Calculated properties

[ωB97X-D3(BJ)] gaseous YCp2(SiH3)⁺, doublet, rearranged, cation of: bis(cyclopentadienyl)(silyl)yttrium: net atomic charge of yttrium in the Hirshfeld scheme = 0.64 e, Hirshfeld spin population on the Y atom = 0.15